Calculations on the (130) surface of AlPt₄ [I4/m, No. 87] with DFT (r2SCAN) yield an E_surf of 1.66 J/m2.
With r2SCAN+rVV10, we obtain for zinc selenite [Pnma, No. 62] a magnetic moment of 0.00 Bohr magnetons per atom.
With DFT (r2SCAN), we obtain for ordered Ga₀.₇₅Al₁.₂₅O₃ [C2/m, No. 12] a bulk modulus B0 of 207 GPa.
Calculations on Al₂Zn₃As₄ [P4̄2m, No. 111] with r2SCAN+rVV10 yield a bulk modulus B0 of 73 GPa.
Calculations on Mo₃Na₃Sb₂As [P2₁/m, No. 11] with HSEsol yield a computed lowest direct bandgap of 0.41 eV, a volumetric mass density of 5.59 g/cm^3 and a decomposition energy (negative if stable) of 41 meV/atom.
Calculations on TiBiSbO₆ [P312, No. 149] with r2SCAN+rVV10 yield a volumetric mass density of 6.75 g/cm^3, a decomposition energy (negative if stable) of 34 meV/atom and an energy of cohesion of 5.16 eV atom⁻¹.
With hybrid DFT (HSE06), we obtain for Al₇Ga₆MoSb₆As₇Se [P1, No. 1] a computed bandgap energy of 0.49 eV.
With DFT (r2SCAN), we obtain for the (010) surface of neodymium orthoantimonate [C2/c, No. 15] an adsorption energy for NH₃ bound to a cationic metal or metalloid centre of -1.16 eV.
With DFT (r2SCAN), we obtain for NbTiCN [P4/mmm, No. 123] a formation energy of -1.23 eV atom⁻¹.
With r2SCAN+U, we obtain for Ca7BeMn8Te8O48 [P1] a volumetric mass density of 4.73 g/cm^3 and a decomposition energy (negative if stable) of 28 meV/atom.
With r2SCAN+rVV10, we obtain for Ba₂SiS₃F₂ [Pnma, No. 62] a rigidity modulus of 26 GPa and a Young's modulus of 67 GPa.
Calculations on the (112̄0) surface of Hf₅Sb₃ [P6₃/mcm, No. 193] with DFT (r2SCAN) yield an E_surf of 1.19 J/m2.
With r2SCAN+U+rVV10, we obtain for Ni₂MgF₆ [P3̄1m, No. 162] a mean atomic volume of 10.7 Å3/atom.
Calculations on OsReSc₄BaSb [Cmcm, No. 63] with r2SCAN+rVV10 yield a volumetric mass density of 7.09 g/cm^3, a decomposition energy (negative if stable) of 78 meV/atom, an energy of cohesion of 5.32 eV atom⁻¹ and a density of states at the Fermi energy of 0.63 per eV per atom.
With DFT (r2SCAN), we obtain for Pt₃Re [R3̄m, No. 166] a mean atomic volume of 15.1 Å3/atom.
With r2SCAN+rVV10, we obtain for the (001) surface of Sc₁₀Cu₄Tl₅Se₄S₁₆ [P2/m, No. 10] an E_surf of 0.24 J/m2.